Computed values

Si(100)-(2×1) passivated with one H per dimer atom (two per dimer), etch step (*Si)2(*SiH)SiCl + Cl2(g) → (*Si)2SiCl2 + *SiHCl (Cl2 breaking the Si-Si dimer bond), 1.18 nm² surface cell by transition-state theory on HSE06-D3(BJ)//r²SCAN+rVV10 with a CCSD(T) cluster correction (remark: r2SCAN+rVV10 missed its lab check on barriers; a lower path may exist) => log10 of the rate of crossing the barrier in s⁻¹ (from the gas at 1 Torr, per free site, 25 °C) -6.6, log10 of the rate of crossing the barrier in s⁻¹ (from the gas at 1 Torr, per free site, 250 °C) -2.6, log10 of the rate of crossing the barrier in s⁻¹ (from the gas at 1 Torr, per free site, 600 °C) -0.3, log10 of the rate constant of crossing the barrier in s⁻¹ (from the adsorbed state, 25 °C) -1.1, log10 of the rate constant of crossing the barrier in s⁻¹ (from the adsorbed state, 250 °C) 4.6, log10 of the rate constant of crossing the barrier in s⁻¹ (from the adsorbed state, 600 °C) 7.7
otherwise H-covered Ge(110), reaction SiH3CH3(g) → SiH3* + CH3* (dissociative adsorption) at two bonded surface atoms (bare Ge and bare Ge), 1.36 nm² cell by transition-state theory on rev-vdW-DF2//r²SCAN+rVV10 (remark: r2SCAN+rVV10 missed its lab check on barriers) => log10 of the rate of crossing the barrier in s⁻¹ (from the gas at 1 Torr, per free site, 300 °C) -10.9, log10 of the rate of crossing the barrier in s⁻¹ (from the gas at 1 Torr, per free site, 400 °C) -9.1, log10 of the rate of crossing the barrier in s⁻¹ (from the gas at 1 Torr, per free site, 500 °C) -7.7, log10 of the rate constant of crossing the barrier in s⁻¹ (from the adsorbed state, 300 °C) -3.3, log10 of the rate constant of crossing the barrier in s⁻¹ (from the adsorbed state, 400 °C) -1.0, log10 of the rate constant of crossing the barrier in s⁻¹ (from the adsorbed state, 500 °C) 0.6
SiO2(101) surface (α-cristobalite) bearing 4.9 OH/nm² as single silanols, reaction O-MoCl4* + NH3 → O-MoCl3(NH2)* + HCl (co-reactant's ligand exchange; following O-H* + MoCl5 → O-MoCl4* + HCl; the grafted Mo is bonded to one O of the surface), 1.63 nm² surface cell by transition-state theory on HSE06-D3(BJ)//r²SCAN+rVV10 (remark: r2SCAN+rVV10 missed its lab check on barriers; the products lie above the transition state) => log10 of the rate of crossing the barrier in s⁻¹ (from the gas at 1 Torr, per free site, 400 °C) 3.2, log10 of the rate constant of crossing the barrier in s⁻¹ (from the adsorbed state, 100 °C) -2.9, log10 of the rate constant of crossing the barrier in s⁻¹ (from the adsorbed state, 200 °C) 0.6, log10 of the rate constant of crossing the barrier in s⁻¹ (from the adsorbed state, 300 °C) 3.0, log10 of the rate constant of crossing the barrier in s⁻¹ (from the adsorbed state, 400 °C) 4.6
Si0.5Ge0.5(100)-(2×1), with one F on each dimer atom, etch step (*Ge)(*GeF)(*Si)SiF + HF(g) → (*GeF)(*Si)SiF2 + *GeH (HF breaking the Si-Ge back bond), at the Si that starts bonded to F at 1.59, Si at 2.35, Ge at 2.39 and Ge at 2.47 Å, whose 2.39 Å bond breaks, 1.22 nm² cell by transition-state theory on HSE06-D3(BJ)//r²SCAN+rVV10 with a ωB97M-V cluster correction (remark: r2SCAN+rVV10 missed its lab check on barriers; one random arrangement of the alloy) => log10 of the rate of crossing the barrier in s⁻¹ (from the gas at 1 Torr, per free site, 25 °C) -16.6, log10 of the rate of crossing the barrier in s⁻¹ (from the gas at 1 Torr, per free site, 250 °C) -8.2, log10 of the rate of crossing the barrier in s⁻¹ (from the gas at 1 Torr, per free site, 600 °C) -3.6, log10 of the rate constant of crossing the barrier in s⁻¹ (from the adsorbed state, 25 °C) -14.4, log10 of the rate constant of crossing the barrier in s⁻¹ (from the adsorbed state, 250 °C) -2.9, log10 of the rate constant of crossing the barrier in s⁻¹ (from the adsorbed state, 600 °C) 3.3
amorphous AlOF, ligand transfer F* + TiCl4 → Cl* + TiFCl3, which hands Cl to a top Al atom (originally bonded to 4 F and 2 O), 1.39 nm² cell by transition-state theory on r²SCAN+rVV10 (remark: this method missed its lab check on barriers; a higher saddle may lie on the way; a lower path may exist; one site of one small amorphous model; the barrier may be largely the molecule's release from another site; the products lie above the transition state; the starting site has a lower form) => log10 of the rate of crossing the barrier in s⁻¹ (from the gas at 1 Torr, per free site, 350 °C) -1.7, log10 of the rate constant of crossing the barrier in s⁻¹ (from the adsorbed state, 150 °C) -7.2, log10 of the rate constant of crossing the barrier in s⁻¹ (from the adsorbed state, 250 °C) -3.5, log10 of the rate constant of crossing the barrier in s⁻¹ (from the adsorbed state, 350 °C) -1.1
clean silicon (001) 2×1 surface with one gallium atom in the nearest like top-layer site not bonded to the site, reaction SiH2Cl2(g) → SiHCl2* + H* (dissociative adsorption) at the two atoms of one dimer (bare Si and bare Si), 2.36 nm² surface cell by transition-state theory on rev-vdW-DF2//r²SCAN+rVV10 (remark: r2SCAN+rVV10 missed its lab check on barriers) => log10 of the rate of crossing the barrier in s⁻¹ (from the gas at 1 Torr, per free site, 400 °C) 1.8, log10 of the rate of crossing the barrier in s⁻¹ (from the gas at 1 Torr, per free site, 600 °C) 1.7, log10 of the rate of crossing the barrier in s⁻¹ (from the gas at 1 Torr, per free site, 800 °C) 1.7, log10 of the rate of crossing the barrier in s⁻¹ (from the gas at 1 Torr, per free site, 1000 °C) 1.7, log10 of the rate constant of crossing the barrier in s⁻¹ (from the adsorbed state, 400 °C) 8.8, log10 of the rate constant of crossing the barrier in s⁻¹ (from the adsorbed state, 600 °C) 9.5
clean Ag(111), etch step HCl(g) → Cl (on 3 Ag) + H (on 3 Ag) (HCl breaking its H-Cl bond), 1.15 nm² surface cell by transition-state theory on RPBE//r²SCAN+rVV10 (remark: not checked against measurements) => log10 of the rate of crossing the barrier in s⁻¹ (from the gas at 1 Torr, per free site, 25 °C) -9.1, log10 of the rate of crossing the barrier in s⁻¹ (from the gas at 1 Torr, per free site, 250 °C) -3.5, log10 of the rate of crossing the barrier in s⁻¹ (from the gas at 1 Torr, per free site, 600 °C) -0.4
pristine amorphous InGaZnO4 surface, etch step *In + *OH + HCl(g) → *In-Cl + H2O(g) (HCl turning OH into H2O, with its Cl going to In; once the site has reacted with 1 HCl), 1.16 nm² surface cell by transition-state theory on ωB97M-V//r²SCAN+rVV10 (remark: not checked against measurements; one patch of a glass that a learned potential made; the products lie above the transition state; the reference surface relaxed to a lower form) => log10 of the rate of crossing the barrier in s⁻¹ (from the gas at 1 Torr, per free site, 25 °C) 4.0, log10 of the rate of crossing the barrier in s⁻¹ (from the gas at 1 Torr, per free site, 250 °C) 3.3, log10 of the rate of crossing the barrier in s⁻¹ (from the gas at 1 Torr, per free site, 600 °C) 3.0, log10 of the rate constant of crossing the barrier in s⁻¹ (from the adsorbed state, 25 °C) 4.7, log10 of the rate constant of crossing the barrier in s⁻¹ (from the adsorbed state, 250 °C) 8.0, log10 of the rate constant of crossing the barrier in s⁻¹ (from the adsorbed state, 600 °C) 9.7
clean Si0.75Ge0.25(001)-(2×1), reaction SiH2Cl2(g) → SiHCl2* + H* (dissociative adsorption) at the two atoms of one dimer (bare Si and bare Si), 2.41 nm² surface cell by transition-state theory on r²SCAN+rVV10 (remark: this method missed its lab check on barriers; one random arrangement of the alloy) => log10 of the rate of crossing the barrier in s⁻¹ (from the gas at 1 Torr, per free site, 400 °C) 2.5, log10 of the rate of crossing the barrier in s⁻¹ (from the gas at 1 Torr, per free site, 600 °C) 2.3, log10 of the rate of crossing the barrier in s⁻¹ (from the gas at 1 Torr, per free site, 800 °C) 2.2, log10 of the rate of crossing the barrier in s⁻¹ (from the gas at 1 Torr, per free site, 1000 °C) 2.1, log10 of the rate constant of crossing the barrier in s⁻¹ (from the adsorbed state, 400 °C) 10.1, log10 of the rate constant of crossing the barrier in s⁻¹ (from the adsorbed state, 600 °C) 10.4
β-Si3N4(0001) with surface group densities of 6.0 nm⁻² for NH2 and 6.0 nm⁻² for NH, etch step (*N)2ZrF2 + H2O(g) → (*N)ZrF2(OH) + *NH (H2O breaking the Zr-N back bond; once the site has reacted with 1 HF; Zr in place of the reacting Si atom; the site also has a dative bond to *NH; the site also has a dative bond to *NH2), 1.50 nm² surface cell by transition-state theory on RPBE//r²SCAN+rVV10 (remark: r2SCAN+rVV10 missed its lab check on barriers) => log10 of the rate of crossing the barrier in s⁻¹ (from the gas at 1 Torr, per free site, 25 °C) -24.8, log10 of the rate of crossing the barrier in s⁻¹ (from the gas at 1 Torr, per free site, 250 °C) -13.5, log10 of the rate of crossing the barrier in s⁻¹ (from the gas at 1 Torr, per free site, 600 °C) -7.4, log10 of the rate constant of crossing the barrier in s⁻¹ (from the adsorbed state, 25 °C) -17.2
δ-phase ZnCl2(100), ligand transfer Cl* + HCOOH → HCOO* + HCl, which hands HCOO to a top Zn atom (originally bonded to 4 Cl), 1.82 nm² surface cell by transition-state theory on ωB97M-V//r²SCAN+rVV10 (remark: r2SCAN+rVV10 missed its lab check on barriers; a lower path may exist) => log10 of the rate of crossing the barrier in s⁻¹ (from the gas at 1 Torr, per free site, 150 °C) -7.0, log10 of the rate of crossing the barrier in s⁻¹ (from the gas at 1 Torr, per free site, 250 °C) -5.4, log10 of the rate of crossing the barrier in s⁻¹ (from the gas at 1 Torr, per free site, 350 °C) -4.3, log10 of the rate constant of crossing the barrier in s⁻¹ (from the adsorbed state, 150 °C) -0.5, log10 of the rate constant of crossing the barrier in s⁻¹ (from the adsorbed state, 250 °C) 1.9, log10 of the rate constant of crossing the barrier in s⁻¹ (from the adsorbed state, 350 °C) 3.6
clean β2(2×4)-reconstructed GaAs(001), reaction PH3(g) → PH2* + H* (dissociative adsorption) at the two atoms of one dimer (bare As and bare As), one of the top dimers, in-plane cell area 2.55 nm² by transition-state theory on rev-vdW-DF2//r²SCAN+rVV10 (remark: r2SCAN+rVV10 missed its lab check on barriers) => log10 of the rate of crossing the barrier in s⁻¹ (from the gas at 1 Torr, per free site, 400 °C) -4.1, log10 of the rate of crossing the barrier in s⁻¹ (from the gas at 1 Torr, per free site, 550 °C) -2.9, log10 of the rate of crossing the barrier in s⁻¹ (from the gas at 1 Torr, per free site, 700 °C) -2.0, log10 of the rate constant of crossing the barrier in s⁻¹ (from the adsorbed state, 400 °C) 2.0, log10 of the rate constant of crossing the barrier in s⁻¹ (from the adsorbed state, 550 °C) 3.9, log10 of the rate constant of crossing the barrier in s⁻¹ (from the adsorbed state, 700 °C) 5.2
fluorinated β-Ga2O3(010), with 2.9 terminal F and 8.7 bridging F per nm², etch step *GaF3 + HF(g) → *GaF3-F + H (on 1 O) (HF splitting its H-F bond), 1.37 nm² surface cell by transition-state theory on rev-vdW-DF2//r²SCAN+rVV10 (remark: not checked against measurements; the surface is metastable, as it has a lower form) => log10 of the rate of crossing the barrier in s⁻¹ (from the gas at 1 Torr, per free site, 600 °C) 3.0, log10 of the rate constant of crossing the barrier in s⁻¹ (from the adsorbed state, 25 °C) -4.1, log10 of the rate constant of crossing the barrier in s⁻¹ (from the adsorbed state, 250 °C) 3.3, log10 of the rate constant of crossing the barrier in s⁻¹ (from the adsorbed state, 600 °C) 7.3
m-ZrO2(-111), clean surface, ligand transfer O* + SO2Cl2 → O-SO2Cl* + Cl*, which hands Cl to a top Zr atom (originally bonded to 6 O), 1.33 nm² surface cell by transition-state theory on rev-vdW-DF2//r²SCAN+rVV10 (remark: not checked against measurements) => log10 of the rate of crossing the barrier in s⁻¹ (from the gas at 1 Torr, per free site, 150 °C) 2.5, log10 of the rate of crossing the barrier in s⁻¹ (from the gas at 1 Torr, per free site, 250 °C) 2.1, log10 of the rate of crossing the barrier in s⁻¹ (from the gas at 1 Torr, per free site, 350 °C) 1.9, log10 of the rate constant of crossing the barrier in s⁻¹ (from the adsorbed state, 150 °C) 6.6, log10 of the rate constant of crossing the barrier in s⁻¹ (from the adsorbed state, 250 °C) 7.7, log10 of the rate constant of crossing the barrier in s⁻¹ (from the adsorbed state, 350 °C) 8.5
bare Si(001)-2×1 surface with one C atom buried just below the reaction site, reaction GeH4(g) → GeH3* + H* (dissociative adsorption) at the two atoms of one dimer (bare Si and bare Si), 2.36 nm² surface cell by transition-state theory on r²SCAN+rVV10 (remark: this method missed its lab check on barriers; a barrierless path may exist) => log10 of the rate of crossing the barrier in s⁻¹ (from the gas at 1 Torr, per free site, 400 °C) 3.7, log10 of the rate of crossing the barrier in s⁻¹ (from the gas at 1 Torr, per free site, 600 °C) 3.6, log10 of the rate of crossing the barrier in s⁻¹ (from the gas at 1 Torr, per free site, 800 °C) 3.6, log10 of the rate of crossing the barrier in s⁻¹ (from the gas at 1 Torr, per free site, 1000 °C) 3.6, log10 of the rate constant of crossing the barrier in s⁻¹ (from the adsorbed state, 400 °C) 10.2, log10 of the rate constant of crossing the barrier in s⁻¹ (from the adsorbed state, 600 °C) 10.6
fluorinated α-phase Al2O3(0001) with 15.3 F per square nanometre, ligand transfer F* + AlCl(CH3)2 → CH3* + AlFCl(CH3), which hands CH3 to a top Al atom (originally bonded to 3 O and 3 F), 1.37 nm² surface cell by transition-state theory on HSE06-D3(BJ)//r²SCAN+rVV10 (remark: r2SCAN+rVV10 missed its lab check on barriers; a surface atom is also pulled from its site; the products lie above the transition state) => log10 of the rate of crossing the barrier in s⁻¹ (from the gas at 1 Torr, per free site, 150 °C) -16.2, log10 of the rate of crossing the barrier in s⁻¹ (from the gas at 1 Torr, per free site, 250 °C) -13.1, log10 of the rate of crossing the barrier in s⁻¹ (from the gas at 1 Torr, per free site, 350 °C) -10.9, log10 of the rate constant of crossing the barrier in s⁻¹ (from the adsorbed state, 150 °C) -9.3, log10 of the rate constant of crossing the barrier in s⁻¹ (from the adsorbed state, 250 °C) -5.2, log10 of the rate constant of crossing the barrier in s⁻¹ (from the adsorbed state, 350 °C) -2.4
H-covered InP(001)-2×2, reaction AsH3(g) + H* → AsH2* + H2(g) (exchange with a surface group; the molecule's H atom bonds to the surface group's H atom, and the rest of the molecule stays on the surface) at a surface P atom, one hydrogen bonded to each dimer, in-plane cell area 1.39 nm² by transition-state theory on r²SCAN+rVV10 (remark: not checked against measurements) => log10 of the rate of crossing the barrier in s⁻¹ (from the gas at 1 Torr, per free site, 400 °C) -6.2, log10 of the rate of crossing the barrier in s⁻¹ (from the gas at 1 Torr, per free site, 550 °C) -4.6, log10 of the rate of crossing the barrier in s⁻¹ (from the gas at 1 Torr, per free site, 700 °C) -3.5, log10 of the rate constant of crossing the barrier in s⁻¹ (from the adsorbed state, 400 °C) 0.9, log10 of the rate constant of crossing the barrier in s⁻¹ (from the adsorbed state, 550 °C) 2.8, log10 of the rate constant of crossing the barrier in s⁻¹ (from the adsorbed state, 700 °C) 4.1
α-AlF3(01-12) with one added AlF3 unit, ligand transfer F* + NbCl5 → Cl* + NbFCl4, which hands Cl to the added Al atom (originally bonded to 5 F), 1.92 nm² cell by transition-state theory on RPBE//r²SCAN+rVV10 (remark: r2SCAN+rVV10 missed its lab check on barriers; a higher saddle may lie on the way; a lower path may exist; the barrier may be largely the molecule's release from another site; the products lie above the transition state) => log10 of the rate of crossing the barrier in s⁻¹ (from the gas at 1 Torr, per free site, 350 °C) -4.7, log10 of the rate constant of crossing the barrier in s⁻¹ (from the adsorbed state, 150 °C) 4.0, log10 of the rate constant of crossing the barrier in s⁻¹ (from the adsorbed state, 250 °C) 5.7, log10 of the rate constant of crossing the barrier in s⁻¹ (from the adsorbed state, 350 °C) 6.8
clean silicon (001) 2×1 surface with one arsenic atom in the nearest like top-layer site not bonded to the site, reaction SiH3CH3(g) → SiH2CH3* + H* (dissociative adsorption) at the two atoms of one dimer (bare Si and bare Si), 2.36 nm² surface cell by transition-state theory on r²SCAN+rVV10 (remark: this method missed its lab check on barriers) => log10 of the rate of crossing the barrier in s⁻¹ (from the gas at 1 Torr, per free site, 400 °C) 3.3, log10 of the rate of crossing the barrier in s⁻¹ (from the gas at 1 Torr, per free site, 600 °C) 3.0, log10 of the rate of crossing the barrier in s⁻¹ (from the gas at 1 Torr, per free site, 800 °C) 2.9, log10 of the rate of crossing the barrier in s⁻¹ (from the gas at 1 Torr, per free site, 1000 °C) 2.8, log10 of the rate constant of crossing the barrier in s⁻¹ (from the adsorbed state, 400 °C) 10.3, log10 of the rate constant of crossing the barrier in s⁻¹ (from the adsorbed state, 600 °C) 10.7
H-covered (0001) surface of GaN, reaction InCH3(g) + H* → InH(CH3)* (insertion in a surface bond) at a surface Ga atom, 0.75 ML H coverage, 1.05 nm² surface cell by transition-state theory on ωB97M-V//r²SCAN+rVV10 (remark: not checked against measurements) => log10 of the rate of crossing the barrier in s⁻¹ (from the gas at 1 Torr, per free site, 900 °C) 3.1, log10 of the rate of crossing the barrier in s⁻¹ (from the gas at 1 Torr, per free site, 1100 °C) 3.1, log10 of the rate constant of crossing the barrier in s⁻¹ (from the adsorbed state, 700 °C) 3.2, log10 of the rate constant of crossing the barrier in s⁻¹ (from the adsorbed state, 900 °C) 4.9, log10 of the rate constant of crossing the barrier in s⁻¹ (from the adsorbed state, 1100 °C) 6.1
SnF4(001) facet, ligand transfer F* + Al(CH3)3 → CH3* + AlF(CH3)2, which hands CH3 to a top Sn atom (originally bonded to 6 F), 1.65 nm² surface cell by transition-state theory on HSE06-D3(BJ)//r²SCAN+rVV10 (remark: r2SCAN+rVV10 missed its lab check on barriers; a higher saddle may lie on the way; a lower path may exist) => log10 of the rate of crossing the barrier in s⁻¹ (from the gas at 1 Torr, per free site, 150 °C) 0.8, log10 of the rate of crossing the barrier in s⁻¹ (from the gas at 1 Torr, per free site, 250 °C) 0.5, log10 of the rate of crossing the barrier in s⁻¹ (from the gas at 1 Torr, per free site, 350 °C) 0.2